First-principles data

Formula & Symmetry & Method & DOS within ~0.2 eV of E$_{F}$ [states/eV per atom] \\
\hline
Ta3Ge4Si2 & C2 & optB86b-vdW & 0.389 \\